Calculated properties

HSE06 on r²SCAN geometries gives an In atom (bonded to 6 O; to 5 O without the defect; 3.29 Å from the defect) at an O vacancy holding one H (charge +1; as H on metal; the missing O was bonded to 2 In and 2 Zn; nearest metals Zn at 1.5 Å, In at 2.2 Å, In at 2.3 Å, Zn at 2.3 Å and Zn at 3.4 Å) in amorphous In-Ga-Zn oxide (In:Ga:Zn = 3:1:1) (remark: such values missed their lab check, which had only other elements; a learned potential made the glass) a quadrupole coupling C_Q of ¹¹⁵In of 293 MHz. r2SCAN predicts that an In atom (neighbours O at 2.05, 2.15, 2.33, 2.40 and 2.52 Å; H at 1.77 Å; nearest metal Zn at 3.18 Å; 1.77 Å from the defect) at an O vacancy holding one H (charge -1; as H on metal; the missing O was bonded to 2 In, 1 Ga and 1 Zn; nearest metals Zn at 2.0 Å, In at 2.2 Å, In at 2.3 Å, Ga at 2.5 Å and Ga at 3.3 Å) in amorphous 4:1:1 indium-gallium-zinc oxide (remark: such values missed their lab check, which had only other elements; a learned potential made the glass; it may ionize in a larger cell; metals trap two of the electrons, and in HSE06 such forms are almost never as stable as charge +1) has a quadrupole coupling C_Q of ¹¹⁵In of -456 MHz and a field-gradient asymmetry η of 0.35. r2SCAN gives an In atom (bonded to 5 O at 2.10 to 2.20 Å) in amorphous 2:3:1 indium-gallium-zinc oxide (defect-free, quenched sample 7) (remark: such values missed their lab check, which had only other elements; a learned potential made the glass) a quadrupole coupling C_Q of ¹¹⁵In of 201 MHz and a field-gradient asymmetry η of 0.22. HSE06 on r²SCAN geometries predicts that an In atom (bonded to 5 O at 2.06 to 2.30 Å) (the higher in coupling of 2 such) in non-crystalline In-Zn oxide of metal composition In:Zn = 5:1 (defect-free, quenched sample 5) (remark: such values missed their lab check, which had only other elements; a learned potential made the glass) has a quadrupole coupling C_Q of ¹¹⁵In of 227 MHz. LAK on r²SCAN geometries gives an In atom (bonded to 5 O; to 6 O without the defect; 2.72 Å from the defect) at an O vacancy (charge 0; the missing O was bonded to 2 In, 1 Ga and 1 Zn; nearest metals Zn at 1.5 Å, Ga at 1.6 Å, In at 2.7 Å, In at 2.7 Å and Zn at 3.2 Å) in amorphous 2:1:2 indium-gallium-zinc oxide (remark: such values missed their lab check, which had only other elements; a learned potential made the glass) a quadrupole coupling C_Q of ¹¹⁵In of -235 MHz. LAK on r²SCAN geometries gives an In atom (with a share of the trapped electrons; neighbours O at 2.11, 2.12, 2.13 and 2.18 Å; nearest metal Zn at 2.83 Å; 2.09 Å from the defect) at an O vacancy (charge 0; the missing O was bonded to 3 In and 1 Zn; nearest metals Zn at 1.5 Å, In at 2.1 Å, In at 2.1 Å, In at 2.6 Å and In at 3.5 Å) in amorphous 2:1:1 indium-gallium-zinc oxide (remark: such values missed their lab check, which had only other elements; a learned potential made the glass; it may ionize in a larger cell) a quadrupole coupling C_Q of ¹¹⁵In of 145 MHz and a field-gradient asymmetry η of 0.62. r2SCAN predicts that an In atom (with a share of the trapped electrons; neighbours O at 2.14, 2.20, 2.22, 2.30 and 2.53 Å; nearest metal In at 2.93 Å; 2.17 Å from the defect) at an O vacancy holding one H (charge -1; as H on metal; the missing O was bonded to 2 In and 2 Zn; nearest metals In at 1.9 Å, Zn at 2.1 Å, Zn at 2.1 Å, In at 2.2 Å and Zn at 3.5 Å) in non-crystalline In-Zn oxide of metal composition In:Zn = 1:2 (remark: such values missed their lab check, which had only other elements; a learned potential made the glass; it may ionize in a larger cell; metals trap two of the electrons, and in HSE06 such forms are almost never as stable as charge +1) has a quadrupole coupling C_Q of ¹¹⁵In of 259 MHz and a field-gradient asymmetry η of 0.33. r2SCAN predicts that an In atom (bonded to 5 O; 3.78 Å from the defect) at interstitial H (charge -1; as a hydroxyl; nearest metals Zn at 2.5 Å, Ga at 2.5 Å, Zn at 2.5 Å, Ga at 2.7 Å and Zn at 3.0 Å) in amorphous 1:3:6 indium-gallium-zinc oxide (remark: such values missed their lab check, which had only other elements; a learned potential made the glass; metals trap two of the electrons, and in HSE06 such forms are almost never as stable as charge +1; includes a lasting rearrangement of the glass) has a quadrupole coupling C_Q of ¹¹⁵In of -311 MHz and a field-gradient asymmetry η of 0.73. r2SCAN predicts that an In atom (bonded to 6 O; to 5 O without the defect; 2.84 Å from the defect) at an O vacancy (charge +2; the missing O was bonded to 2 In and 2 Zn; nearest metals Zn at 2.2 Å, Zn at 2.2 Å, Ga at 2.7 Å, In at 2.8 Å and In at 2.9 Å) in amorphous In-Ga-Zn oxide (In:Ga:Zn = 1:1:4) (remark: such values missed their lab check, which had only other elements; a learned potential made the glass) has a quadrupole coupling C_Q of ¹¹⁵In of 283 MHz and a field-gradient asymmetry η of 0.88. r2SCAN gives an In atom (bonded to 7 O; 3.92 Å from the defect) at interstitial H (charge -1; as H on metal; nearest metals In at 1.8 Å, In at 1.9 Å, In at 2.9 Å, In at 3.0 Å and Ga at 3.7 Å) in non-crystalline In-Ga oxide of metal composition In:Ga = 2:1 (remark: such values missed their lab check, which had only other elements; a learned potential made the glass; usually not the lowest form at this charge) a quadrupole coupling C_Q of ¹¹⁵In of -266 MHz and a field-gradient asymmetry η of 0.78. HSE06 on r²SCAN geometries gives an In atom (neighbours O at 2.13, 2.14, 2.18, 2.23 and 2.24 Å; H at 1.95 Å; nearest metal Zn at 3.29 Å; 1.95 Å from the defect) at an O vacancy holding one H (charge -1; as H on metal; the missing O was bonded to 4 In; nearest metals In at 2.0 Å, In at 2.2 Å, In at 2.3 Å, In at 2.6 Å and Zn at 3.5 Å) in non-crystalline In-Zn oxide of metal composition In:Zn = 2:1 (remark: such values missed their lab check, which had only other elements; a learned potential made the glass; it may ionize in a larger cell; metals trap two of the electrons, and in HSE06 such forms are almost never as stable as charge +1) a quadrupole coupling C_Q of ¹¹⁵In of -189 MHz and a field-gradient asymmetry η of 0.67. HSE06 on r²SCAN geometries predicts that an In atom (with a share of the trapped electrons; neighbours O at 2.11, 2.22, 2.35, 2.45 and 2.49 Å; nearest metal In at 2.74 Å; 5.95 Å from the defect) at interstitial H (charge -1; as a hydroxyl; nearest metals Ga at 2.3 Å, Zn at 2.5 Å, Zn at 3.0 Å, In at 3.2 Å and Zn at 3.4 Å) in amorphous 1:3:2 indium-gallium-zinc oxide (remark: such values missed their lab check, which had only other elements; a learned potential made the glass; metals trap two of the electrons, and in HSE06 such forms are almost never as stable as charge +1) has a quadrupole coupling C_Q of ¹¹⁵In of -447 MHz and a field-gradient asymmetry η of 0.75. r2SCAN gives an In atom (bonded to 6 O at 2.13 to 2.49 Å) in non-crystalline In-Ga oxide of metal composition In:Ga = 3:1 (defect-free, quenched sample 6) (remark: such values missed their lab check, which had only other elements; a learned potential made the glass) a quadrupole coupling C_Q of ¹¹⁵In of 242 MHz and a field-gradient asymmetry η of 0.35. LAK on r²SCAN geometries gives an In atom (bonded to 5 O; 3.78 Å from the defect) at an O vacancy with one H 2.1 Å away (charge -1; as H on metal; the missing O was bonded to 3 In and 1 Zn; the metals nearest to the vacant site are In at 1.6 Å, In at 1.8 Å, Zn at 2.4 Å, In at 2.8 Å and In at 3.5 Å) in amorphous 10:1:1 indium-gallium-zinc oxide (remark: such values missed their lab check, which had only other elements; a learned potential made the glass; it may ionize in a larger cell; metals trap two of the electrons, and in HSE06 such forms are almost never as stable as charge +1) a quadrupole coupling C_Q of ¹¹⁵In of 224 MHz. LAK on r²SCAN geometries predicts that an In atom (bonded to 5 O; to 6 O without the defect; 3.83 Å from the defect) at an O vacancy with one H 2.3 Å away (charge -1; as H on metal; the missing O was bonded to 1 In and 3 Zn; the metals nearest to the vacant site are In at 1.5 Å, Zn at 1.7 Å, Zn at 1.9 Å, Zn at 2.4 Å and Zn at 3.4 Å) in non-crystalline In-Zn oxide of metal composition In:Zn = 1:1 (remark: such values missed their lab check, which had only other elements; a learned potential made the glass; it may ionize in a larger cell; metals trap two of the electrons, and in HSE06 such forms are almost never as stable as charge +1) has a quadrupole coupling C_Q of ¹¹⁵In of 166 MHz. HSE06 on r²SCAN geometries predicts that an In atom (bonded to 6 O; 3.70 Å from the defect) at an O vacancy holding one H (charge +1; as H on metal; the missing O was bonded to 1 In, 1 Ga and 2 Zn; nearest metals Ga at 1.9 Å, Zn at 2.3 Å, In at 2.5 Å, Zn at 2.6 Å and Ga at 3.2 Å) in amorphous 3:2:1 indium-gallium-zinc oxide (remark: such values missed their lab check, which had only other elements; a learned potential made the glass; includes a lasting rearrangement of the glass) has a quadrupole coupling C_Q of ¹¹⁵In of 305 MHz.